Simulation summary

DFT (r2SCAN) predicts that NbK₃S₄ (I-43m) has a density of 2.41 g/cm³, an energy above competing phases of 34 meV/atom and a cohesive energy of 4.03 eV/atom. r2SCAN+rVV10 predicts that GaTi₂N MAX phase has a density of 5.82 g/cm³, an energy above competing phases of -39 meV/atom, a cohesive energy of 5.79 eV/atom and a states at Fermi level of 0.40 per eV per atom. Experimentally, it has a density of 5.75 g/cm³ (hexagonal, from lattice parameters). r2SCAN+rVV10 gives B8 MgTe a density of 4.85 g/cm³, an energy above competing phases of 23 meV/atom and a cohesive energy of 3.17 eV/atom. When MgTe (phase not stated) is measured, the cohesive energy is 571 kJ/mol (heats of formation). When MgTe (wurtzite, P63mc) is measured, the density is 3.85 g/cm³. DFT (r2SCAN) gives Mg₃SrGe (I4mm) a density of 2.98 g/cm³, an energy above competing phases of 69 meV/atom, a cohesive energy of 2.48 eV/atom and a states at Fermi level of 0.26 per eV per atom.